PBE+D3(BJ) gives 2H-CuInO₂ in P6₃/mmc (+3.6% equibiaxial strain in (0001)) an energy relative to the unstrained cell of 18.25 meV/atom and a mean in-plane stress, positive in tension of 5.468 GPa.

GFN1-xTB (tight binding) gives SnGe₅ in C2/m ((001) biaxial strain, ε_∥ = +1%, ε_⊥ = 0) an energy relative to the unstrained cell of 2.446 meV/atom and a mean in-plane stress, positive in tension of 1.498 GPa.

PET-OMat-S (machine-learned potential) predicts that beta-Ge₃N₄ in P6₃/m (+2.4% equibiaxial strain in (0001)) has an energy relative to the unstrained cell of 17.15 meV/atom and a mean in-plane stress, positive in tension of 8.700 GPa.

PET-OMat-S (machine-learned potential) gives Mn2AlSb in P21 (+1.6% biaxial strain in the (100) plane) an energy relative to the unstrained cell of 4.640 meV/atom and a mean in-plane stress, positive in tension of 2.870 GPa.

CHGNet 0.3.0+D3(BJ) (machine-learned potential) predicts that Pb₂ZrTiO₆ in P4mm (uniaxially strained by -3% along [001]) has an energy relative to the unstrained cell of 3.871 meV/atom and a uniaxial stress, positive in tension of -3.049 GPa.

DFT-PBE gives a nanosheet of WMoS₄ (biaxially strained in plane by -0.75%) an energy relative to the unstrained cell of 2.008 meV/atom and a mean in-plane stress, positive in tension of -1.311 N/m.

DFT-PBEsol gives InGaZnO₄ in R3m (uniaxially strained by -1.5% along [0001]) an energy relative to the unstrained cell of 1.509 meV/atom and a uniaxial stress, positive in tension of -2.616 GPa.

DFT-PBE gives GaAl in R3̄m (+1.5% equibiaxial strain in (101̄0)) (remark: doubtful) an energy relative to the unstrained cell of 0.537 meV/atom and a mean in-plane stress, positive in tension of 0.225 GPa.

DFT-PBEsol gives Si₃C₂Ge in Pmm2 (+0.8% equibiaxial strain in (010)) (remark: doubtful: the k-mesh, or the interpolation on it, may be too coarse) an energy relative to the unstrained cell of 1.379 meV/atom and a mean in-plane stress, positive in tension of 2.345 GPa.

DFT-PBEsol gives Ge15Si in Pm (-3% uniaxial strain along [010]) an energy relative to the unstrained cell of 7.806 meV/atom and a uniaxial stress, positive in tension of -3.815 GPa.

PET-OMat-S (machine-learned potential) gives Ga₂AlAs₃ in P3m1 ((0001) biaxial strain, ε_∥ = -2.25%, ε_⊥ = 0) an energy relative to the unstrained cell of 12.45 meV/atom and a mean in-plane stress, positive in tension of -3.931 GPa.

MACE-MPA-0 (machine-learned potential) gives RuFe₅Pt₂ in Cmmm (+1.5% shear deformation between [100] and [010]) an energy relative to the unstrained cell of 1.068 meV/atom and a shear stress of 1.718 GPa.